Calculated properties

TaAgCu2SSe3 (Cm) / r2SCAN / mean distance from Ag to its 4 nearest neighbours 2.638 Å / mean distance from Cu to its 4 nearest neighbours 2.412 Å